Simulation summary

Within DFT-HSE06, SrBi6V4O20 in P-1 is found to have a theoretical energy gap of 4.04 eV.

orthorhombic B2 Fe5 in Cmmm, orthorhombic was studied in DFT-r2SCAN, where its max. atomic moment equals 2.84 μ_B, its magnetic polarization J equals 2.09 T, its modulus of the electron spin polarization P(EF) equals 9 % and its energy of the lowest non-ferromagnetic order relative to the ferromagnetic state equals 32 meV per magnetic atom.

Within DFT-r2SCAN, rhombohedral Ba1 O11 Ta2 V2 in R-3m, rhombohedral is found to have a bulk elastic modulus of 95 GPa.

an orthorhombic Ca3 N3 V1(1 3 1) slab in Cmcm, orthorhombic was studied in DFT-r2SCAN, where its E_surf equals 1.18 J/m^2.

Within r2SCAN+rVV10, the (100) surface of ZnBe2S3 in Fdd2 is found to have an E_surf of 0.77 J/m^2.

Cs2BiHgBr6 in Fm-3m was studied in r2SCAN+rVV10, where its formation enthalpy equals -1.23 eV/atom.

a rhombohedral C1 Ta1 Zr2(10-17) slab in R-3m, rhombohedral was studied in DFT-r2SCAN, where its E_surf equals 1.71 J/m^2.

trigonal Bi1 Sb2 Te3 in P-3m1, trigonal was studied in r2SCAN+rVV10, where its mean free path above which phonons carry half of the heat at room temperature (Boltzmann transport, r²SCAN) equals 11.7 nm and its four-phonon scattering fraction for heat-carrying modes at room temperature from the Boltzmann transport equation with r2SCAN equals 11.3 %.

Within r2SCAN+rVV10, a tetragonal Ag2 Ba1 Te4 Tl1(1 1 8) slab in I4mm, tetragonal is found to have an E_surf of 0.47 J/m^2.

Within r2SCANh, cubic O20 Sb12 Zr1 in I23, cubic (remark: without LO-TO splitting) is found to have a highest phonon wavenumber at q = 0 (without LO–TO splitting) of 692 cm-1.

a cubic Fe1 Ti1(1 1 0) slab in Pm-3m, cubic (no spin) was studied in DFT-r2SCAN, where its work function Φ equals 4.52 eV.

monoclinic Gd1 O4 Ta1 in P2/c, monoclinic was studied in Boltzmann equation in the hybrid HSE06 (remark: without scattering by spins), where its ratio of largest to smallest principal lattice thermal conductivity at room temperature from the phonon Boltzmann equation at the HSE06 level equals 1.81, its lattice contribution to the thermal conductivity at room temperature, minimized over direction (Boltzmann equation, HSE06 hybrid functional) equals 4.34 W/(m K) and its average lattice thermal conductivity at room temperature (HSE06) equals 6.26 W/(m K).

tetragonal As1 Pd5 Y1 in P4/mmm, tetragonal was studied in linear response in r2SCAN, where its λ equals 0.21.

Within DFT-r2SCAN, orthorhombic Ba2 Se3 Zn1 in Pnma, orthorhombic is found to have an atomic volume of 30.1 Å³ per atom.

Y3GaS2 in C2/m (temperature: 300) was studied in DFT-r2SCAN, where its four-phonon scattering fraction for heat-carrying modes at room temperature from the Boltzmann transport equation with r2SCAN equals 4.2 %, its mean free path above which phonons carry half of the heat at room temperature (Boltzmann transport, r²SCAN) equals 55.9 nm and its r2SCAN gain in phonon thermal conductivity at room temperature with all elements monoisotopic equals 0.5 %.

rhombohedral As3 Se2 in R-3m, rhombohedral was studied in r2SCAN+rVV10, where its total magnetic moment per atom equals 0.00 μB/atom.

Within r2SCAN+rVV10, tetragonal ordered ZnSe0.75S0.25 in I-42m, tetragonal (temperature: 300) is found to have a c-axis κ_lat at room temperature from first-principles Boltzmann transport (r²SCAN) of 18.36 W/(m K).

Within DFT-HSE06, rhombohedral Al6 C3 N2 in R-3m, rhombohedral is found to have a theoretical energy gap of 0.37 eV.

Dion–Jacobson layered perovskite CsLaNb2O7 was studied in DFT-r2SCAN, where its ion-clamped dielectric constant (r²SCAN) equals 4.28.

Within r2SCAN, from the optical spectrum, tetragonal Al2 La3 O7 in I4/mmm, tetragonal is found to have an ωp,intra of 1.88 eV.

tetragonal Be1 Se2 Zn1 in I-42d, tetragonal was studied in DFT-r2SCAN, where its atomic volume equals 19.8 Å³ per atom.

monoclinic C3 Si1 Ta6 in P21/m, monoclinic was studied in DFT-r2SCAN, where its bulk elastic modulus equals 265 GPa.

Within DFT-HSE06, orthorhombic Ca2 O4 Zr1 in Pbca, orthorhombic is found to have a theoretical minimum vertical gap between the valence and conduction bands of 5.66 eV and a theoretical E_gap with SO coupling of 5.55 eV.

Within DFT-r2SCAN, hexagonal Al3 C1 Zr5 in P63/mcm, hexagonal is found to have a total magnetic moment per atom of 0.00 μB/atom.